Computed values

crystal & functional & d(Ti–Cl) at the transition state for the bond being cleaved [Å] & transition-state imaginary-mode wavenumber with immobile slab atoms, sign dropped [cm⁻¹] & Bader charge on the adsorbate in the transition state (net) [e] & ZPE correction to the forward barrier [eV] \\
\hline
reaction TiCpCl* → Ti(Cp)* + Cl* on N/Ti-terminated TiN(100) & rev-vdW-DF2 & 4.22 & 31 & -0.03 & -0.01 \\